Computed values

When the reactant-side complex (gas-phase ligand exchange, NbH<sub>2</sub>Cl<sub>3</sub> + BH<sub>3</sub> → NbH<sub>3</sub>Cl<sub>2</sub> + BH<sub>2</sub>Cl) (spin multiplicity 1) is calculated with ωB97X-D3(BJ), the Mayer bond order (MBO) of the additional H–B bond linking the reactants is 0.61 and the net charge of the first reactant fragment from Hirshfeld population analysis is 0.11 e.
When the reactant-side complex (gas-phase ligand exchange, WH<sub>3</sub>Br<sub>2</sub> + BH<sub>3</sub> → WH<sub>4</sub>Br + BH<sub>2</sub>Br) (spin doublet) is calculated with ωB97X-D3(BJ), the Mayer bond order (MBO) of the additional H–B bond linking the reactants is 0.57, the net charge of the first reactant fragment from Hirshfeld population analysis is 0.07 e and the net unpaired spin population on the atoms from the first reactant is 0.99.